Simulation summary

When monoclinic Tl2TbScTe4 (No. 10) is calculated with r2SCAN+rVV10, the splitting of the top two valence bands is 0.92 eV. We ran r2SCAN meta-GGA on monoclinic KAl2O2(PO4) (No. 15) and found that its splitting of the top two valence bands is 0.15 eV. We ran r2SCAN+U+rVV10 on (NH3OH)2TiF6·2H2O (P21/c) and found that its splitting of the top two valence bands is 0.00 eV. We ran r2SCAN+rVV10 on Ba3Al2Sb4 (Pnma) and found that its splitting of the top two valence bands is 0.00 eV. When triclinic Ba2(Se2O5)(SeO3) (No. 2) is calculated with r2SCAN meta-GGA, the splitting of the top two valence bands is 0.00 eV. When monoclinic Li2NdErSe4 (No. 10) is calculated with r2SCAN meta-GGA, the splitting of the top two valence bands is 0.07 eV. We ran r2SCAN meta-GGA on orthorhombic Rb2NiPd2S4 (No. 69) and found that its splitting of the top two valence bands is 0.00 eV. When rhombohedral LiAgSn2Cl6 (No. 146) is calculated with r2SCAN+rVV10, the splitting of the top two valence bands is 0.00 eV. When monoclinic LiNiPaS3 (No. 11) is calculated with r2SCAN meta-GGA, the splitting of the top two valence bands is 0.00 eV. When monoclinic AgBi3Se5 (No. 12) is calculated with r2SCAN+rVV10, the splitting of the top two valence bands is 0.30 eV. When tetragonal Sr5B4TeO14 (No. 128) is calculated with r2SCAN meta-GGA, the splitting of the top two valence bands is 0.00 eV. We ran r2SCAN meta-GGA on monoclinic Sr(HF2)F (No. 14) and found that its splitting of the top two valence bands is 0.00 eV. When tetragonal K2TlPaF8 (No. 119) is calculated with r2SCAN meta-GGA, the splitting of the top two valence bands is 1.61 eV. When rhombohedral Rb8H3Cl4F (No. 166) is calculated with r2SCAN+rVV10, the splitting of the top two valence bands is 0.00 eV. When Tl10Hg3Cl16 (I4/m) is calculated with r2SCAN+rVV10, the splitting of the top two valence bands is 0.00 eV. When monoclinic CsRb2Tl3Br6 (No. 12) is calculated with r2SCAN+rVV10, the splitting of the top two valence bands is 0.11 eV. When monoclinic KZnInBr4 (No. 11) is calculated with r2SCAN+rVV10, the splitting of the top two valence bands is 0.00 eV. When C7H8ClNO (P21/c) is calculated with r2SCAN+rVV10, the splitting of the top two valence bands is 0.00 eV. When Na2SrCaCl6 (R3) is calculated with r2SCAN+rVV10, the splitting of the top two valence bands is 0.00 eV. When triclinic RbHg(HF2)F4 (No. 2) is calculated with r2SCAN meta-GGA, the splitting of the top two valence bands is 0.24 eV. We ran r2SCAN meta-GGA on Li2Mg3GeSi (R3m) and found that its splitting of the top two valence bands is 0.00 eV. When orthorhombic InNbTeO5(TeO3) (No. 29) is calculated with r2SCAN meta-GGA, the splitting of the top two valence bands is 0.35 eV. We ran r2SCAN+rVV10 on trigonal Cs2RbI3 (No. 164) and found that its splitting of the top two valence bands is 0.00 eV. When Tl3Ca2SbO6 (C2/m) is calculated with r2SCAN meta-GGA, the splitting of the top two valence bands is 0.10 eV. We ran r2SCAN+rVV10 on triclinic C16H11Cl2NOS (No. 2) and found that its splitting of the top two valence bands is 0.15 eV. When orthorhombic KGa(SeO3)2 (No. 62) is calculated with r2SCAN meta-GGA, the splitting of the top two valence bands is 0.00 eV. We ran r2SCAN+rVV10 on triclinic C14H18N2O4S (No. 2) and found that its splitting of the top two valence bands is 0.09 eV. When YZnB5O10 (P21/c) is calculated with r2SCAN meta-GGA, the splitting of the top two valence bands is 0.00 eV. When orthorhombic BaLa2Ti3O10 (No. 63) is calculated with r2SCAN meta-GGA, the splitting of the top two valence bands is 0.00 eV. We ran r2SCAN+rVV10 on monoclinic C6H10Cl2N2 (No. 15) and found that its splitting of the top two valence bands is 0.00 eV. When monoclinic Pb2In3PaTe6 (No. 12) is calculated with r2SCAN+rVV10, the splitting of the top two valence bands is 0.42 eV. We ran r2SCAN+rVV10 on monoclinic K6O2S (No. 12) and found that its splitting of the top two valence bands is 0.00 eV.